H2S adsorbed on Ge(100)-(2×1), with one SH and one H on each dimer, and every SH on the same side of the row, coverage 0.78 per nm², intact by r2SCAN+rVV10 -> shortest H···S hydrogen-bond distance in S-H···S, adsorbate as donor 2.63 Å, maximum change in S–H bond length upon adsorption 0.007 Å